ScHfSi2 (Amm2, no. 38) was studied in DFT (r2SCAN), where its ρ_calc equals 6.68 g/cm^3, its energy above the convex hull of competing phases equals 17 meV per atom, its crystal binding energy relative to isolated atoms equals 5.80 eV per atom and its electronic density of states at the Fermi level N(EF) equals 0.37 per eV per atom. Ba5Sb2O2 (P4/mmm, no. 123) was studied in r2SCAN+rVV10, where its ρ_calc equals 5.36 g/cm^3, its energy above the convex hull of competing phases equals 42 meV per atom and its crystal binding energy relative to isolated atoms equals 4.49 eV per atom. Gd3Co2Ge4 (C2/m, no. 12) was studied in DFT (r2SCAN), where its ρ_calc equals 8.44 g/cm^3, its energy above the convex hull of competing phases equals 21 meV per atom, its crystal binding energy relative to isolated atoms equals 4.80 eV per atom and its electronic density of states at the Fermi level N(EF) equals 0.38 per eV per atom. Within DFT (r2SCAN), Gd2CoOs3Ge4 (P-4m2) is found to have a ρ_calc of 11.76 g/cm^3, a crystal binding energy relative to isolated atoms of 5.71 eV per atom and an electronic density of states at the Fermi level N(EF) of 0.50 per eV per atom.